| compound | system | method | remark | result |
|---|---|---|---|---|
| loss of one Br atom from adsorbed BH2Br to the Mo(321) surface, leaving BH2* and Br* | - | r2SCAN+rVV10//rev-vdW-DF2 | the same calculation in rev-vdW-DF2 missed its lab check | intrinsic activation energy of the surface step, from the adsorbed reactant 0.01 eV; E_a,app (from the gas-phase reactant) -3.21 eV |
| splitting of chemisorbed Rh(C2H4) into a rhodium adatom and adsorbed C2H4 on Rh(211) | - | optB88-vdW//rev-vdW-DF2 | the same calculation in rev-vdW-DF2 missed its lab check; the saddle is mainly another motion than the bond's breaking | intrinsic activation energy of the surface step, from the adsorbed reactant 0.52 eV |
| the reaction Ru(CH2CHCH2)(CH2CCH2)(cod)* → Ru(CH2CHCH2)(cod)* + CH2CCH2* on Ru(0001) | cod: 1,5-cyclooctadiene | optB88-vdW//rev-vdW-DF2 | the same calculation in rev-vdW-DF2 missed its lab check; a bond is so stretched that an adsorbate may be little more than its pieces; the barrier may be far too high, as the path may not begin at the reactant's lowest pose | intrinsic activation energy of the surface step, from the adsorbed reactant 0.32 eV |
| loss of one H atom from adsorbed CH2NCH to the Ir(111) surface, leaving CHNCH* and H* | - | rev-vdW-DF2 | this method missed its lab check | intrinsic activation energy of the surface step, from the adsorbed reactant 0.83 eV |